crystal  space group  method  remark  energy of mixing from Y2SSe2 and Y2STe2 in the R3m structure [meV/atom]
S3Se4Te2Y6  P1, triclinic  HSE06+D3(BJ)  doubtful: it includes the strain energy of another functional's geometry  14.62